First-principles data

compound  system  functional  remark  infrared intensity per cell for polarization perpendicular to the surface [km/mol]
alpha-cristobalite SiO2 (101) surface carrying 4.9 × 10¹⁴ single silanols/cm²  band of the symmetric C-H stretch of CH3 bonded to C (3 modes per cell) at the reacting site after the step O-H* + Hf(OEt)4 → O-Hf(OEt)3* + EtOH, lateral cell size 1.6 nm²  rev-vdW-DF2  not checked against measurements; the product may have lower forms  130
uncovered (110) face of molybdenum  band of the antisymmetric Si-F stretch of F bonded to Mo and Si (one mode per cell) at the reacting site before the step F* + SiF3* → SiF4 (earlier: SiF4 dissociates at its bond to F), lateral cell size 1.1 nm²  rev-vdW-DF2  not checked against measurements  4.2